First-principles data

Within transition-state theory on HSE06-D3(BJ)//r²SCAN+rVV10, Mo(CO)6 adsorbed on a full inhibitor layer of trichloro(propyl)silane (bound by Si(nPr)Cl3 + H* → SiC3H7Cl2* + HCl; 2.7 per nm²), less one molecule per cell, on a-Al₂O₃ (7.2 OH/nm²) (1.11 nm² supercell, gas pressure 10 Pa) (remark: not checked against measurements; one patch of a glass that a learned potential made; the slab has a lower form; with estimated vibrations) is found to have a log10 of the equilibrium fractional coverage of the molecular (non-dissociated) precursor state at 250 °C, ignoring its reactions of -4.5.